Simulation summary

- ordered Sn₀.₄Si₀.₁Ge₀.₅ (#8), neutral Si_Ge (site 3 of 5), 30-atom cell: HSE12 density of states within about 0.4 eV of the Fermi level 0.019 states/eV per atom
- AlPd₂Ba (#59), (100) face, 8.6 Å film: DFT-r2SCAN density of states within about 0.2 eV of the Fermi level 0.440 states/eV per atom
- Au₇Pd₅Ba (#5), neutral V_Au (next to 7 Au, 1 Ba and 6 Pd), 26-atom cell: optB88-vdW density of states within about 0.4 eV of the Fermi level 0.538 states/eV per atom
- Cu₄Pd₅ (#139): PET-OMat-S (machine-learned potential) elastic constant C44 79.97 GPa, Poisson's ratio (Hill average) 0.358, longitudinal speed of sound in a polycrystal 4.594 km/s, transverse speed of sound in a polycrystal 2.158 km/s, elastic Debye temperature 300.9 K